{"formula": "pristine Ta(110)", "case": "surface Ta atom (bonded to 14 Ta, and to N of the adsorbate; 2.2 Å below the adsorbate-free surface's top heavy atom) beside reacted NO (split into N (on Ta) and O (on Ta)), surface coverage 0.81 nm⁻²", "xc": "r2SCAN+rVV10", "remark": "other products may be lower", "shortest bond length Ta-Ta [Å]": 2.84, "longest bond length Ta-Ta [Å]": 3.36, "bond length Ta-N (to the adsorbate) [Å]": 2.41}